DFT results

When hexagonal MgAuGa (P-62m) is calculated with r²SCAN (remark: without LO-TO splitting), the highest zone-center phonon is 244 cm-1.